First-principles data

[PET-OMat-S (machine-learned potential)] zirconium vanadium carbide Zr₄VC₄ (space group No. 87): bulk modulus = 175 GPa
[PBEsol] K3Na2AuO2Te (space group P-4m2): lowest optical phonon at the zone centre (negative if imaginary) = 42.37 cm⁻¹, mean electronic relative permittivity = 3.590, long-wavelength refractive index (mean over directions) = 1.895
[PBEsol] intermetallic Nb₃Cu₂Al₄ (space group No. 12): density of states within about 0.2 eV of the Fermi level = 0.589 states/eV per atom
[LDA] C3H5N9 (space group P-1), -1% biaxial strain in the (001) plane: theoretical band gap = 3.24 eV
[PET-OMat-S (machine-learned potential)] intermetallic SrPdNi₄ (space group No. 187): volume = 15.4 Å³/atom
[BLYP] nickel gallium selenide NiGaSe₂ (space group No. 38): density of states within about 0.4 eV of the Fermi level = 0.592 states/eV per atom
[PBEsol] Zn3STe2 (space group P3m1): elastic constant C33 = 112.1 GPa, elastic constant C44 = 20.62 GPa, Poisson's ratio (Hill average) = 0.306, longitudinal speed of sound in a polycrystal = 4.072 km/s, transverse speed of sound in a polycrystal = 2.151 km/s, elastic Debye temperature = 244.9 K
[PBEsol] thallium bismuth antimonide Tl₄Bi₃Sb (space group No. 139): density of states within about 0.2 eV of the Fermi level = 0.471 states/eV per atom
[HSE06] manganese germanide Mn₈Ge (space group No. 139), -0.8% biaxial strain in the (001) plane: density of states within about 0.2 eV of the Fermi level = 0.521 states/eV per atom, energy relative to the unstrained cell = 1.727 meV/atom, mean in-plane stress, positive in tension = -3.143 GPa
[SCAN+rVV10] intermetallic Pt₂AgCu₂ (space group No. 107), on the lattice of Co2AgCu2: density of states within about 0.2 eV of the Fermi level = 0.623 states/eV per atom
[MGGAC] intermetallic ScMo₅ (space group No. 12): theoretical band gap = 0.00 eV
[OFR2] chromium palladium phosphide CrPdP (space group No. 189), spins parallel: magnetic moment = 1.04 μB/atom